We ran DFT (PBEsol) on neutral krypton at an interstitial site (Krᵢ) in Hf₆NS (P-31c) (32-atom simulation cell, with respect to the elemental phases) and found that its formation enthalpy is 6.09 eV.

We ran DFT (LDA) on neutral phosphorus on the arsenic site (PAs) (site 2 of 3) in In₆N₂PAs₃ (P1) (24-atom simulation cell, with respect to the elemental phases) (remark: doubtful: it includes the strain energy of another functional's geometry) and found that its formation enthalpy is 0.02 eV.

When neutral titanium on the nickel site (TiNi) (site 4 of 4) in Ni₅Ti₅Ge₆ (Pm) (32-atom simulation cell, with respect to the elemental phases) is calculated with hybrid DFT (HSE06) (remark: doubtful: it includes the strain energy of another functional's geometry), the formation enthalpy is -0.42 eV.

When a neutral missing nitrogen atom (VN) (4-fold site) in TaLaN₂O (Pmc2₁) (40-atom simulation cell, with respect to the elemental phases) is calculated with DFT (r2SCAN), the formation enthalpy is 3.18 eV.